Simulation summary

initially bare Si(111)-(2×2) adatom–rest-atom surface after adsorption of 0.7 HF per nm², removal of one surface atom as SiF(g), 1.53 nm² surface cell; rev-vdW-DF2//r²SCAN+rVV10 (remark: not checked against measurements; a rebuilt layer, which a real surface needn't reach; an upper bound); energy required for removal at the least strongly held site found, any ligands being taken from the surface: 5.81 eV
initially adsorbate-free hexagonal La2O3(0001) bearing 5.8 adsorbed HCl per nm², removal of one surface atom as H2O(g), 1.20 nm² surface cell; HSE06//r²SCAN+rVV10 (remark: not checked against measurements; a rebuilt layer, which a real surface needn't reach; an upper bound); energy required for removal at the least strongly held site found, any ligands being taken from the surface: 1.10 eV
4H-SiC(0001), with one H on each top Si atom, after adsorbing 6.1 HCl per nm², removal of one surface atom as SiCl3(g), 0.98 nm² cell; HSE06//r²SCAN+rVV10 (remark: not checked against measurements; a rebuilt layer, which a real surface needn't reach; an upper bound; on the hexagonally stacked one of this polytype's two terraces); energy required for removal at the least strongly held site found, any ligands being taken from the surface: 3.26 eV
Ge(110), with one H on each top Ge atom, after adsorbing 17.7 O per nm², removal of one surface atom as GeO(g), 1.36 nm² cell; r²SCAN+rVV10 (remark: not checked against measurements; a rebuilt layer, which a real surface needn't reach; an upper bound); energy required for removal at the least strongly held site found, any ligands being taken from the surface: 3.88 eV
diamond(111), with one H on each top C atom, after replacing 9.1 H per nm² by Cl, removal of one surface atom as CCl4(g), 0.88 nm² surface cell; r²SCAN+rVV10 (remark: not checked against measurements; an upper bound; its electronic state is in doubt); energy required for removal at the least strongly held site found, any ligands being taken from the surface: 6.58 eV
F/O/W(110) (21.2 F nm⁻² adsorbed after ½ ML O in threefold hollows with 2×1 order), removal of one surface atom as WOF4(g), 1.13 nm² surface cell; RPBE//r²SCAN+rVV10 (remark: not checked against measurements; a rebuilt layer, which a real surface needn't reach; an upper bound); energy required for removal at the least strongly held site found, any ligands being taken from the surface: -0.54 eV
S/Cu(100) with 15.8 S atoms nm⁻² adsorbed on the originally clean surface, removal of one surface atom as Cu(g), 1.01 nm² surface cell; rev-vdW-DF2//r²SCAN+rVV10 (remark: not checked against measurements; a rebuilt layer, which a real surface needn't reach; an upper bound); energy required for removal at the least strongly held site found, any ligands being taken from the surface: 3.72 eV
m-HfO2(-111), initially bare, θ(HBr) = 5.3 nm⁻², removal of one surface atom as HfBr4(g), 1.31 nm² surface cell; RPBE//r²SCAN+rVV10 (remark: not checked against measurements; a rebuilt layer, which a real surface needn't reach; an upper bound); energy required for removal at the least strongly held site found, any ligands being taken from the surface: 2.09 eV